Computed values

Within HSE06, CaGeI4 (space group C2/m) is found to have a theoretical direct band gap of 3.153 eV.